First-principles data

bare (100) face of TiC, reaction H2 → H* + H*, 1.21 nm² supercell, gas pressure 10 Pa
functional: transition-state theory on r²SCAN+rVV10
remark: this method missed its lab check on barriers; the product can fall back, so it assumes a further step that takes 1 s
log10 of the net turnover frequency in s⁻¹ at 150 °C, neglecting competing reactions: -4.6
log10 of the net turnover frequency in s⁻¹ at 250 °C, neglecting competing reactions: -3.2
log10 of the net turnover frequency in s⁻¹ at 350 °C, neglecting competing reactions: -2.4
log10 of the net turnover frequency in s⁻¹ at 450 °C, neglecting competing reactions: -2.5

Si(100)-(2×1):H with one H per dimer atom, reaction Si-H* + MoO2Br2 → Si-Br* + MoHO2Br, 1.18 nm² supercell, gas pressure 10 Pa
functional: transition-state theory on optB88-vdW//r²SCAN+rVV10
remark: r2SCAN+rVV10 missed its lab check on sticking probabilities; with estimated vibrations
log10 of the net turnover frequency in s⁻¹ at 150 °C, neglecting competing reactions: -7.1
log10 of the net turnover frequency in s⁻¹ at 250 °C, neglecting competing reactions: -6.0
log10 of the net turnover frequency in s⁻¹ at 350 °C, neglecting competing reactions: -5.2
log10 of the net turnover frequency in s⁻¹ at 450 °C, neglecting competing reactions: -4.6

clean Mo(110) surface, reaction MoCp2H2 → MoH(C5H5)2* + H* (MoCp2H2 = bis(cyclopentadienyl)dihydridomolybdenum), 1.12 nm² supercell, gas pressure 10 Pa
functional: transition-state theory on optB88-vdW//r²SCAN+rVV10
remark: r2SCAN+rVV10 missed its lab check on sticking probabilities; a lower path may exist; the adsorbed molecule has a nearly broken bond; the product isn't quite the equation's; the saddle may be that of another motion
log10 of the net turnover frequency in s⁻¹ at 150 °C, neglecting competing reactions: 4.2
log10 of the net turnover frequency in s⁻¹ at 250 °C, neglecting competing reactions: 4.2
log10 of the net turnover frequency in s⁻¹ at 350 °C, neglecting competing reactions: 4.1
log10 of the net turnover frequency in s⁻¹ at 450 °C, neglecting competing reactions: 4.1

methylated a-SiO$_2$ (SiOCH model) with 2.8 Si-CH$_3$ and 1.4 OH per nm², reaction butanal → C4H8O(CH3)* (in which the surface's Si-C bond parts, with what it took from the surface in brackets), 1.45 nm² supercell, gas pressure 10 Pa
functional: transition-state theory on HSE06-D3(BJ)//r²SCAN+rVV10
remark: r2SCAN+rVV10 missed its lab check on sticking probabilities; one patch of a glass that a learned potential made; the slab may have a lower form; with estimated vibrations
log10 of the net turnover frequency in s⁻¹ at 150 °C, neglecting competing reactions: -25.2
log10 of the net turnover frequency in s⁻¹ at 250 °C, neglecting competing reactions: -20.5
log10 of the net turnover frequency in s⁻¹ at 350 °C, neglecting competing reactions: -17.4
log10 of the net turnover frequency in s⁻¹ at 450 °C, neglecting competing reactions: -15.1

amorphous TiO$_2$ with 4.1 OH/nm², reaction O-H* + MoCl5 → O-MoCl4* + HCl at a full inhibitor layer of butanethiol (bound by BuSH + OH* → C4H9S* + H2O; 2.7 per nm²), 1.46 nm² supercell, gas pressure 10 Pa
functional: transition-state theory on r²SCAN+rVV10
remark: not checked against measurements; a lower path may exist; an unconfirmed saddle; one patch of a glass that a learned potential made; other bonds change too; with estimated vibrations
log10 of the net turnover frequency in s⁻¹ at 250 °C, neglecting competing reactions: -2.8
log10 of the net turnover frequency in s⁻¹ at 400 °C, neglecting competing reactions: -2.2
log10 of the net turnover frequency in s⁻¹ at 550 °C, neglecting competing reactions: -2.0

amorphous Si$_2$N$_2$O surface model with NH$_2$, OH and NH groups at respective areal densities of 1.7, 3.4 and 3.4 nm⁻², reaction AsH3 → AsH2* + H* (with the H going to the surface's N or O, opening one of the surface's Si-N bonds), 1.18 nm² supercell, gas pressure 10 Pa
functional: transition-state theory on ωB97M-V//r²SCAN+rVV10
remark: r2SCAN+rVV10 missed its lab check on sticking probabilities; its edge-sharing tetrahedra may be unusually reactive; one patch of a glass that a learned potential made; the product can fall back, so it assumes a further step that takes 1 s; the slab has a lower form
log10 of the net turnover frequency in s⁻¹ at 150 °C, neglecting competing reactions: -19.1
log10 of the net turnover frequency in s⁻¹ at 250 °C, neglecting competing reactions: -15.3
log10 of the net turnover frequency in s⁻¹ at 350 °C, neglecting competing reactions: -12.8
log10 of the net turnover frequency in s⁻¹ at 450 °C, neglecting competing reactions: -11.9

clean W(110) surface, reaction Hf(NMe2)4 → C8H23HfN4* + H* (by C-H scission; Hf(NMe2)4 = tetrakis(dimethylamido)hafnium) at a full inhibitor layer of trimethoxy(phenyl)silane (bound by SiPh(OMe)3 → SiC9H13O3* + ½ H2; 1.3 per nm²), less one molecule per cell,, 1.48 nm² supercell, gas pressure 10 Pa
functional: transition-state theory on rev-vdW-DF2//r²SCAN+rVV10
remark: not checked against measurements; with estimated vibrations
log10 of the net turnover frequency in s⁻¹ at 150 °C, neglecting competing reactions: 4.1
log10 of the net turnover frequency in s⁻¹ at 250 °C, neglecting competing reactions: 4.1
log10 of the net turnover frequency in s⁻¹ at 350 °C, neglecting competing reactions: 4.0

amorphous Si3N4 with 4.3 NH2 and 4.3 NH per nm², reaction [C6H5S]* + Mo(CO)6 → [C6H5S]Mo(CO)5* + CO at a full inhibitor layer of benzenethiol (bound by PhSH + NH2* → C6H5S* + NH3; 3.4 per nm²), less one molecule per cell,, 1.16 nm² cell, gas at 10 Pa
functional: transition-state theory on ωB97M-V//r²SCAN+rVV10
remark: not checked against measurements; from a constrained structure, not a true saddle; its edge-sharing tetrahedra may be unusually reactive; one patch of a glass that a learned potential made; the slab has a lower form; with estimated vibrations
log10 of the net turnover frequency in s⁻¹ at 150 °C, neglecting competing reactions: -22.2
log10 of the net turnover frequency in s⁻¹ at 250 °C, neglecting competing reactions: -18.1
log10 of the net turnover frequency in s⁻¹ at 350 °C, neglecting competing reactions: -15.3

clean Cu(111) surface, reaction HfCpCl3 → HfCl3* + C5H5* (HfCpCl3 = trichloro(cyclopentadienyl)hafnium), 0.88 nm² supercell, gas pressure 10 Pa
functional: transition-state theory on optB88-vdW//r²SCAN+rVV10
remark: r2SCAN+rVV10 missed its lab check on sticking probabilities; the product can fall back, so it assumes a further step that takes 1 s; with estimated vibrations
log10 of the net turnover frequency in s⁻¹ at 150 °C, neglecting competing reactions: -7.1
log10 of the net turnover frequency in s⁻¹ at 250 °C, neglecting competing reactions: -8.4
log10 of the net turnover frequency in s⁻¹ at 350 °C, neglecting competing reactions: -9.2
log10 of the net turnover frequency in s⁻¹ at 450 °C, neglecting competing reactions: -9.8

hydroxylated m-ZrO$_2$($\bar{1}$11) slab carrying 4.5 bridging OH per nm², reaction O-H* + MoOF4 → O-MoF4(OH)*, 1.33 nm² supercell, gas pressure 10 Pa
functional: transition-state theory on optB88-vdW//r²SCAN+rVV10
remark: r2SCAN+rVV10 missed its lab check on sticking probabilities; includes a rearrangement of the surface; other bonds change too; the product can fall back, so it assumes a further step that takes 1 s; with estimated vibrations
log10 of the net turnover frequency in s⁻¹ at 150 °C, neglecting competing reactions: -4.7
log10 of the net turnover frequency in s⁻¹ at 250 °C, neglecting competing reactions: -2.6
log10 of the net turnover frequency in s⁻¹ at 350 °C, neglecting competing reactions: -2.2
log10 of the net turnover frequency in s⁻¹ at 450 °C, neglecting competing reactions: -1.9

amorphous HfO$_2$ with 6.7 OH/nm², reaction O-[C5H13O2Si]* + Hf(NMe2)4 → O-Hf(NMe2)3* + [C5H13O2Si]NMe2* (Hf(NMe2)4 = tetrakis(dimethylamido)hafnium) at a full inhibitor layer of trimethoxy(propyl)silane (bound by Si(nPr)(OMe)3 + H* → SiC5H13O2* + CH4O; 2.5 per nm²), 1.19 nm² supercell, gas pressure 10 Pa
functional: transition-state theory on optB88-vdW//r²SCAN+rVV10
remark: not checked against measurements; from a constrained structure, not a true saddle; one patch of a glass that a learned potential made; the final products' energy is unknown; with estimated vibrations
log10 of the net turnover frequency in s⁻¹ at 150 °C, neglecting competing reactions: -39.5
log10 of the net turnover frequency in s⁻¹ at 250 °C, neglecting competing reactions: -33.5
log10 of the net turnover frequency in s⁻¹ at 350 °C, neglecting competing reactions: -29.3

amorphous Al2O3 with 7.2 OH per nm², reaction [C6H5O]* + MoO2Cl2 → Cl* + [C6H5O]MoO2Cl at a full inhibitor layer of phenol (bound by phenol + OH* → C6H5O* + H2O; 3.6 per nm²), less one molecule per cell,, 1.11 nm² cell, gas at 10 Pa
functional: transition-state theory on rev-vdW-DF2//r²SCAN+rVV10
remark: not checked against measurements; from a constrained structure, not a true saddle; one patch of a glass that a learned potential made; the slab has a lower form; the top may be a constrained point on the way into the layer; with estimated vibrations
log10 of the net turnover frequency in s⁻¹ at 250 °C, neglecting competing reactions: -1.8
log10 of the net turnover frequency in s⁻¹ at 400 °C, neglecting competing reactions: -1.6
log10 of the net turnover frequency in s⁻¹ at 550 °C, neglecting competing reactions: -1.5

clean Ru(0001) surface, reaction [C5H6O2]H* + Hf(OtBu)4 → [C5H6O2]Hf(OtBu)3* + tBuOH (Hf(OtBu)4 = tetrakis(tert-butoxo)hafnium) at a full inhibitor layer of acetylacetone (enol) (bound by Hacac → C5H7O2* + ½ H2; 2.5 per nm²), less one molecule per cell,, 1.57 nm² supercell, gas pressure 10 Pa
functional: transition-state theory on rev-vdW-DF2//r²SCAN+rVV10
remark: not checked against measurements; an unconfirmed saddle; the separated products may be too high; with estimated vibrations
log10 of the net turnover frequency in s⁻¹ at 150 °C, neglecting competing reactions: -2.1
log10 of the net turnover frequency in s⁻¹ at 250 °C, neglecting competing reactions: -2.7
log10 of the net turnover frequency in s⁻¹ at 350 °C, neglecting competing reactions: -3.1

bare (100) face of TiN, reaction MoCl5 → MoCl4* + Cl* at a full inhibitor layer of methanethiol (bound by MeSH → CH3S* + ½ H2; 6.2 per nm²), 1.78 nm² supercell, gas pressure 10 Pa
functional: transition-state theory on rev-vdW-DF2//r²SCAN+rVV10
remark: not checked against measurements; from a constrained structure, not a true saddle; its electronic state is in doubt; other bonds change too; the adsorbed precursor is ionized, so this holds only at about one per cell; the product can fall back, so it assumes a further step that takes 1 s; the rate leaves out the wait in a deeper state, so may be far too fast; the top may be a constrained point on the way into the layer; with estimated vibrations
log10 of the net turnover frequency in s⁻¹ at 250 °C, neglecting competing reactions: 3.0
log10 of the net turnover frequency in s⁻¹ at 400 °C, neglecting competing reactions: -1.0
log10 of the net turnover frequency in s⁻¹ at 550 °C, neglecting competing reactions: -3.5

amorphous Ta2O5 with 4.7 OH per nm², reaction O-H* + Hf(NEtMe)4 → O-Hf(NEtMe)3* + HNEtMe (Hf(NEtMe)4 = tetrakis(ethylmethylamido)hafnium), 1.27 nm² cell, gas at 10 Pa
functional: transition-state theory on rev-vdW-DF2//r²SCAN+rVV10
remark: this method missed its lab check on sticking probabilities; an upper limit; crowded by its periodic images; no saddle was found; one patch of a glass that a learned potential made; the slab has a lower form
log10 of the net turnover frequency in s⁻¹ at 150 °C, neglecting competing reactions: 4.1
log10 of the net turnover frequency in s⁻¹ at 250 °C, neglecting competing reactions: 4.1
log10 of the net turnover frequency in s⁻¹ at 350 °C, neglecting competing reactions: 4.0
log10 of the net turnover frequency in s⁻¹ at 450 °C, neglecting competing reactions: 4.0

Cu$_2$O(100) with 5.6 bridging OH per 100 Å² (model for the native oxide on copper), reaction O-H* + MoCl5 → O-MoCl4* + HCl at a full inhibitor layer of bis(dimethylamino)dimethylsilane (bound by SiMe2(NMe2)2 + H* → SiC4H12N* + C2H7N; 1.4 per nm²), less one molecule per cell,, 1.43 nm² supercell, gas pressure 10 Pa
functional: transition-state theory on optB88-vdW//r²SCAN+rVV10
remark: not checked against measurements; with estimated vibrations
log10 of the net turnover frequency in s⁻¹ at 250 °C, neglecting competing reactions: 4.1
log10 of the net turnover frequency in s⁻¹ at 400 °C, neglecting competing reactions: 4.1
log10 of the net turnover frequency in s⁻¹ at 550 °C, neglecting competing reactions: 4.0

AlN(0001) with 3/4 ML NH$_2$ and 1/4 ML NH$_3$ on the top-layer Al atoms, reaction N-H* + Mo(NMe2)4 → N-Mo(NMe2)3* + HNMe2 (Mo(NMe2)4 = tetrakis(dimethylamido)molybdenum), 1.00 nm² supercell, gas pressure 10 Pa
functional: transition-state theory on r²SCAN+rVV10
remark: this method missed its lab check on sticking probabilities; a lower path may exist; a structure isn't fully relaxed; crowded by its periodic images; its electronic state is in doubt; the polar slab has an unscreened field
log10 of the net turnover frequency in s⁻¹ at 150 °C, neglecting competing reactions: -16.1
log10 of the net turnover frequency in s⁻¹ at 250 °C, neglecting competing reactions: -13.9
log10 of the net turnover frequency in s⁻¹ at 350 °C, neglecting competing reactions: -12.4
log10 of the net turnover frequency in s⁻¹ at 450 °C, neglecting competing reactions: -11.2